At the DFT-r2SCAN level, Al migration by the vacancy mechanism in Ta2C [P-3m1] (on Ta's site, paired with a vacancy of Ta) shows a local magnetic moment on Al in the transition state of 0.0 Bohr magnetons, a saddle-point relaxation volume of -5.6 Å3 and a closest Al-C contact in the saddle-point configuration of 2.10 Å. At the DFT-r2SCAN level, interstitial Al diffusion in tetragonal dititanium nitride [P4$_2$/mnm] shows a local magnetic moment on Al in the transition state of 0.0 Bohr magnetons, a saddle-point relaxation volume of 13.0 Å3, a closest Al-Ti contact in the saddle-point configuration of 2.25 Å and a closest Al-N contact in the saddle-point configuration of 2.47 Å. According to DFT-r2SCAN, Al on Ru's site at the top of the slip by [001] on (110) in RuAl [Pm-3m] (remark: this method probably overstates the magnetism) has a μ(Al) at the nearest site to the fault plane of 0.00 Bohr magnetons and a local magnetic moment on Al in the bulk-like region away from the fault of 0.00 Bohr magnetons.